At the PBEsol level, neutral V_P (next to 4 In) in In4AlP2Sb3 (P1, No. 1) (vs. pure elements, 30 atoms/cell) shows an E_f of 1.82 eV.
According to PBEsol, neutral Sr_Y in SrYPb6 (Fm-3m, No. 225) (vs. pure elements, 32 atoms/cell) has an E_f of -0.28 eV.
At the EAM (force field) level, Pt2PdCu3(1 1 0) surface (P4/mmm, No. 123) (film thickness 5.8 Å) shows a surface energy of 2.17 J/m².
At the r2SCAN level, Pd2CuSn (Pmmm, No. 47) shows a ΔH_f of -0.33 eV per atom.
According to r2SCAN, neutral O_i in Ti2Mo6CN3 (C2, No. 5) (36 atoms per supercell) has a near-Fermi-level density of states (DOS, window half-width ≈ 0.4 eV) of 0.450 states/eV per atom.
According to PBEsol, Mn_B in low-pressure magnesium boron nitride (on 1 of 6 sublattice sites) has a net magnetic moment of the simulation cell (spin only) of 2 μB and a largest atomic spin magnetic moment of 1.585 μB.
At the PBEsol level, a neutral Lu vacancy in Lu3Pd4 (R-3) (28-atom cell) shows a near-Fermi-level density of states (DOS, window half-width ≈ 0.4 eV) of 0.446 states/eV per atom.
According to HSE06, Zr4AuGaN2(11-20) surface (P-6m2, No. 187) (film thickness 8.1 Å) (remark: doubtful: it includes the strain energy of another functional's geometry) has a surface energy of 1.85 J/m².
At the r2SCAN+SOC level, ordered ZnSe0.2Te0.8(1 0 0) surface (I-4m2, No. 119) (film thickness 6.4 Å) (remark: doubtful: it includes the strain energy of another functional's geometry) shows a surface energy of 0.35 J/m².
According to TASK, Cs2MnBr6(1 1 1) surface (Fm-3m, No. 225) (film thickness 12.2 Å) has a magnetization M of 0.33 μ_B/atom.
At the rVV10 level, Au_In (site 2 of 2) in In3Te4 (R-3m, No. 166) (on 1 of 12 sublattice sites) (remark: doubtful) shows a near-Fermi-level density of states (DOS, window half-width ≈ 0.4 eV) of 0.404 states/eV per atom.
According to PBEsol, Sb_Sn (site 1 of 2) in ordered Sn0.25Si0.25Ge0.5 (P-4m2, No. 115) (25% Sb-doped) has a calculated E_LUMO − E_HOMO of 0.000 eV.
At the MACE-MPA-0 (machine-learned potential) level, Cs2CdGeS3O (P1) shows a compression modulus of 24 GPa.
According to r2SCAN, MnFe(11-20) surface (P-6m2, No. 187) (film thickness 8.5 Å) (remark: doubtful: it includes the strain energy of another functional's geometry) has a surface energy of 2.41 J/m².
According to rev-vdW-DF2, a freestanding sheet of Mg3Sn5O8 (Cmm2, No. 35) (1L nanosheet) has a ΔH_f of -1.74 eV per atom.
At the WC level, Hf5W (Cmmm) shows an average volume per atom of 20.5 Å^3/atom.
According to r2SCAN, Se_I in a sheet of strontium hydride iodide (on 1 of 8 sublattice sites) has a net magnetic moment of the simulation cell (spin only) of 1 μB.
According to PBEsol, UCoGa (P-62m) has a near-Fermi-level density of states (DOS, window half-width ≈ 0.4 eV) of 1.494 states/eV per atom, a spin polarisation in the vicinity of the Fermi level of 40.30 % and a largest atomic spin magnetic moment of 1.031 μB.
According to rev-vdW-DF2, RbAg3Te2(1 1 0) surface (C2/m, No. 12) (film thickness 8.7 Å) has a VBM depth below vacuum of 3.95 eV.
According to r2SCAN+SOC, Sn2Si4C3Ge3 (P1, No. 1) has a near-Fermi-level density of states (DOS, window half-width ≈ 0.4 eV) of 0.178 states/eV per atom.
According to HISS, a (100)-oriented slab of NbMo2Al8 (roughly 14 angstroms thick, using the ordered phase's crystallographic axes, outermost aluminum atoms replaced by copper) has a work function Φ of 4.56 eV.
At the PBEsol level, Pb substituting for Ag in Y3Ag3SnSe8 (R-3m) (1 in 6) shows a near-Fermi-level density of states (DOS, window half-width ≈ 0.4 eV) of 0.116 states/eV per atom.
At the PET-OMAD-S (machine-learned potential) level, Al_Si in a sheet of silicon monotelluride (on 1 of 18 sublattice sites) shows a ΔE_sub of -0.63 eV.
According to r2SCAN, Cs2FeNiC6N6 (Fm-3m, No. 225) has a calculated largest gap near E_F of 3.056 eV and a calculated E_LUMO − E_HOMO of 3.056 eV.
At the r2SCAN level, H_O in double perovskite MgLa2GeO6 (on 1 of 18 sublattice sites) shows a ΔE_sub of 6.27 eV.
According to r2SCAN, Ga_Ge in dinickel germanide (P6_3/mmc, No. 194) (on 1 of 12 sublattice sites) has an a of 3.982 angstrom, a c of 5.025 angstrom, a ⟨d_NN⟩ (dopant site, 11-fold coordination) of 2.525 angstrom and a lattice volume change on a per-atom basis of -0.055 %.
At the HSE06 level, Hf2PtSi2(1 0 0) surface (P4/mbm, No. 127) (film thickness 12.6 Å) (remark: doubtful: it includes the strain energy of another functional's geometry) shows a surface energy of 2.04 J/m².
According to MACE-MPA-0 (machine-learned potential), SrIrRhO6 (P312) has an average volume per atom of 14.5 Å^3/atom.
According to HSE06, Sr2ZnAl3(0 1 0) surface (Cm, No. 8) (film thickness 11.7 Å) has a work function Φ of 3.30 eV.
At the rVV10 level, Pt3S2Se2Te2 (Cm, No. 8) (remark: doubtful: it relaxed to a cell whose proportions differ from the given one's by over 8%) shows a near-Fermi-level density of states (DOS, window half-width ≈ 0.4 eV) of 0.323 states/eV per atom.
According to PBEsol, the (11-20) surface of K2CuCoH6 (P-3m1) (11.1 Å film) has a VBM depth below vacuum of 3.05 eV.
At the PBEsol+DMFT level, KRh2P2 (I4/mmm, No. 139) shows a calculated band gap of 0.00 eV.